DFT results

We ran AM05 on corundum-type Ta2Mg4O9 and found that its computed min. direct gap is 4.288 eV. When LuSc3La2O9 [P3m1] (lattice fixed to that of La2Y3LuO9) is calculated with HSEsol, the computed VBM–CBM gap is 4.78 eV. We ran r²SCAN on ZnNiFe2N [P4/mmm] and found that its net spin moment is 1.02 μ_B/atom. In experiments on SnSe (orthorhombic, Pnma), the density is 6.18 g/cm³. When beta-SnSe [Cmcm] is calculated with rev-vdW-DF2, the a-axis lattice constant is 4.264 Å, the lattice parameter b is 11.76 Å, the unit-cell parameter c is 4.273 Å, the D_calc is 6.129 g/cm³, the mean nearest-neighbor separation is 2.741 Å and the shortest distance between tin and a neighbouring atom is 2.741 Å. We ran SevenNet-0 (machine-learned potential) on PtZn2O4 [Imma] (Imma-ordered, unlike-pair fraction 46%) and found that its energy relative to the ordered Cmmm structure is 138.6 meV atom⁻¹. We ran HSE06 on ZnHgMgTe3 [Imm2] and found that its a-axis lattice constant is 4.507 Å, its lattice parameter b is 4.519 Å, its unit-cell parameter c is 19.21 Å, its D_calc is 5.712 g/cm³, its mean nearest-neighbor separation is 2.742 Å and its distance from magnesium to the closest atom in its first coordination shell is 2.780 Å. When AlPt3 [Pm-3m] (biaxially strained by -1.6% in the (110) plane) is calculated with r²SCAN, the computed VBM–CBM gap is 0.00 eV. When CuRh4Sc5 [P4/mmm] is calculated with LDA (remark: doubtful: it includes the strain energy of another functional's geometry), the E_form is -0.89 eV atom⁻¹. We ran r²SCAN+D4 on Ag3CuS2 [I41/a] (+1.6% biaxial strain in the (001) plane) and found that its onset of the high-absorption region (α ≥ 10/μm) is 2.111 eV, its optical reflectance for 589 nm light is 33.90 %, its n at 589 nm is 3.727, its n at 193 nm is 1.687 and its k (193 nm) is 1.685. We ran SevenNet-l3i5+D3(BJ) (machine-learned potential) on SnHf2S4Se2 [P3m1] and found that its single-crystal elastic constant C44 is 11.81 GPa and its VRH Poisson's ratio is 0.257. We ran PBEsol on TiCd2O4 [P4322] and found that its volume is 12.9 Å³/atom. We ran GW (G₀W₀@HSE06) on WNbNaO6 [P-421m] (biaxially strained by +1% in the (001) plane) and found that its computed min. direct gap is 4.352 eV. When CoNa2F2Cl2 [C2/m] (90-degree spiral spin configuration) is calculated with PBEsol, the highest spin moment of any atom is 2.547 Bohr magnetons. We ran HSE06 on BiInLiCs [R3m] and found that its computed min. direct gap is 0.758 eV and its m_h* (harmonic average over directions) is 0.271 mₑ. When SnCuO2 [C2/m] (biaxially strained by -4.5% in the (010) plane) is calculated with PBEsol+DMFT, the largest paramagnetic-state d-shell local moment at long times is 0.829 Bohr magnetons and the largest equal-time local magnetic moment of any d shell is 0.934 Bohr magnetons. When wurtzite AlAs [P63mc] (-1% uniaxial strain along [0001]) is calculated with PBEsol, the avg. transverse strain ε_T is 0.208 %.